Within r²SCAN, Sr3Ca15Bi2Te16 (space group P1) (far pair) is found to have a total magnetic moment per cell of 2 μ_B and a largest on-site spin moment of 0.465 μ_B. Within PET-MAD-S 1.6 (machine-learned potential), the (110) face of Au₅Ta (space group C2/m) (11.1 Å film) is found to have a surface energy of 1.2 J m-2. Within PBEsol+DMFT, the (100) face of Ga₂Mn₂Sc₂C (space group C2/m) (13.0 Å film) is found to have a largest long-lived d-shell local moment in the paramagnetic state of 3.782 μ_B and a largest equal-time local magnetic moment of any d shell of 3.890 μ_B. Within r²SCAN, a Mnᵢ× center in Mn₃Cs₂Se₄ (space group Ibam) (36-atom cell) (remark: not the ground state) is found to have a total magnetic moment per cell of 63 μ_B and a largest on-site spin moment of 4.498 μ_B. Fe₃Ca₃Si₂SbO₁₄ (space group P321) was studied in PBE0-1/3 (remark: not the ground state), where its calculated largest energy gap near the Fermi level equals 5.660 eV, its calculated electronic gap between occupied and empty levels equals 5.660 eV and its largest on-site spin moment equals 4.103 μ_B. Within DFT-LDA, the (101̄0) face of PdPt₂Sr₆ (space group P3̄1m) (12.7 Å film) (remark: doubtful) is found to have a density of states N(E) averaged over approximately E_F ± 0.2 eV of 0.446 states/eV per atom. HfTeHBr (space group R3m) was studied in PET-OMat-S+D3(BJ) (machine-learned potential), where its volume per atom equals 20 Å³/atom. An Au_{Pd}× center (site 2 of 2) in AuPd₃ (space group I4/mmm) (32-atom cell, Au-rich) was studied in MS-B86bl (remark: doubtful: it includes the strain energy of another functional's geometry), where its defect formation enthalpy ΔH_f equals -0.2 eV. A Ni_{Si} center (site 4 of 6) in Co₃Ru₅Ge₂Si₆ (space group P4mm) (16.7% Ni) was studied in GGA-PBEsol (remark: doubtful), where its total magnetic moment per cell equals 1.169 μ_B. The (110) face of Cu₃YLa₂O₆ (space group C2/m) (10.8 Å film) was studied in r²SCAN, where its ionization potential equals 3.9 eV. Within MS-B86bl, the (110) surface of TiMnRuAl (space group F-43m) (4.2 Å film) (remark: doubtful: it includes the strain energy of another functional's geometry) is found to have a surface energy of 2.1 J m-2. Within r2SCAN+SOC, a Sb_{Cd} center in ordered Cd₀.₅Hg₀.₂₅Zn₀.₂₅Se (space group Amm2) (1 in 8) (remark: doubtful: it includes the strain energy of another functional's geometry) is found to have an energy of substitution of 2.6 eV. Within GGA-PBEsol, the (100) face of NiCo₃ (space group I4/mmm) (7.0 Å film) is found to have a vacuum work function of 4.8 eV. A neutral Zn interstitial in Mg2Zn4S3Se3 (space group Pm) (24-atom cell, from the pure elements) was studied in GGA-PBEsol, where its defect formation enthalpy ΔH_f equals 2.7 eV. An I_{Br} center in TlLi₂SbBr₆ (space group R3̄) (1 in 18) was studied in GGA-PBEsol, where its calculated largest energy gap near the Fermi level equals 2.220 eV and its calculated electronic gap between occupied and empty levels equals 2.220 eV. The (100) surface of YHfNi (space group P4/nmm) (13.3 Å film) was studied in MACE-MPA-0 (machine-learned potential), where its surface energy equals 1.3 J m-2.